First-principles data

The reaction Ru(EtCp)* + H2 → RuH(EtCp)* + H* (with that H on an atom that held the fragment) on amorphous Al₂O₃ at 7.2 OH·nm⁻² bearing the O-Ru(EtCp)* species left when Ru(EtCp)(dmpd) reacts with O-H* and loses its dmpd ligand as Hdmpd (supercell area of 1.11 nm²) was studied in r2SCAN+rVV10 (remark: one patch of a glass that a learned potential made; the slab has a lower form), where its d_H-O (new bond, product state) equals 0.97 Å and its d_Ru-H (new bond, product state) equals 1.67 Å.
Within r2SCAN+rVV10, the reaction MoOCl(μ-O)* + H2 → MoHCl(OH)(μ-O)* on Si(100)-(2×1), with one H on each dimer atom, carrying the product of Si-H* + MoO2Cl2 → Si-MoO2Cl* + HCl (with one of its O inserted into a bond of the surface) (1.18 nm² cell) (remark: the path runs on past a lower product; the path was followed in a higher electronic state; the precursor's own reaction is doubtful) is found to have a d_H-O (new bond, product state) of 0.97 Å and a d_Mo-H (new bond, product state) of 1.71 Å.
The reaction CoCp2 → C10H9Co* + H* (by C-H scission, and then H2O leaves to the gas, taking the surface's OH with it; CoCp2 = bis(cyclopentadienyl)cobalt) on OH-terminated disordered RuO₂ layer on Ru(0001) at 3.8 OH/nm², modelling native ruthenium oxide (supercell area of 1.57 nm²) was studied in r2SCAN+rVV10 (remark: one patch of a glass that a learned potential made), where its d_H-O (new bond, product state) equals 0.97 Å.
Within r2SCAN+rVV10, the reaction C10H23Si* + H2O → C10H24OSi + H* at a full inhibitor layer of (dimethylamino)dimethyl(octyl)silane (bound by SiMe2(nOct)(NMe2) + H* → SiC10H23* + C2H7N; 2.8 per nm²) on amorphous SiO₂ with 4.1 OH per 100 Å² of surface (supercell area of 1.45 nm²) (remark: one patch of a glass that a learned potential made; the reference surface relaxed to a lower form; the slab has a lower form) is found to have a d_H-O (new bond, product state) of 0.97 Å.
Within r2SCAN+rVV10, the reaction Mo(CO)2(NO)* + H2 → MoH(CO)2(NO)* + H* (with that H on an atom that held the fragment) on amorphous WO3 with 4.1 OH per nm² (a model of tungsten's native oxide), carrying the product of O-H* + Mo(MeCp)(CO)2(NO) → O-Mo(CO)2(NO)* + MeCpH (1.46 nm² cell) (remark: one patch of a glass that a learned potential made; the path was followed in a higher electronic state; the precursor's own reaction is doubtful) is found to have a d_H-O (new bond, product state) of 0.97 Å and a d_Mo-H (new bond, product state) of 1.75 Å.
The reaction C4H9S* → C4H8 + S* + H* at a full inhibitor layer of butanethiol (bound by BuSH + F* → C4H9S* + HF; 4.2 per nm²) on a-HfO₂ surface covered with fluorine at 6.7 atoms/nm² (supercell area of 1.19 nm²) was studied in r2SCAN+rVV10 (remark: one patch of a glass that a learned potential made; the slab has a lower form), where its d_H-O (new bond, product state) equals 0.97 Å.
The reaction MoO2Br* + H2 → MoHOBr(OH)* on a-Ta₂O₅ (4.7 OH/nm²) bearing O-MoO₂Br* from O-H* + MoO₂Br₂ → O-MoO₂Br* + HBr (supercell area of 1.27 nm²) was studied in r2SCAN+rVV10 (remark: one patch of a glass that a learned potential made; the precursor's own reaction is doubtful; the reference surface relaxed to a lower form; the slab has a lower form), where its d_H-O (new bond, product state) equals 0.97 Å and its d_Mo-H (new bond, product state) equals 1.69 Å.
The reaction MoO(OH)(acac)2* + H2 → (MoO(OH)(acac)2·H2)* (with its H-H bond parted) on AlN(0001), with NH2 on three in four of the top Al atoms and NH3 on the rest, carrying the product of N-H* + MoO2(acac)2 → N-MoO(OH)(acac)2* (1.00 nm² cell) was studied in r2SCAN+rVV10 (remark: its electronic state is in doubt; the path was followed in a higher electronic state; the polar slab has an unscreened field; the precursor's own reaction is doubtful; the reference surface relaxed to a lower form), where its length of the new H-O bond in the product (shorter of two) equals 0.97 Å and its length of the new H-O bond in the product (longer of two) equals 0.97 Å.
Within r2SCAN+rVV10, the reaction O-H* + RuO4 → O-RuO3(OH)* on Si₀.₅Ge₀.₅(100) surface with each dimer's Si bearing OH and its Ge bearing H, on alternate sides of the dimer row (supercell area of 1.22 nm²) (remark: one random arrangement of the alloy) is found to have a d_H-O (new bond, product state) of 0.97 Å and a d_Ru-O (new bond, product state) of 2.10 Å.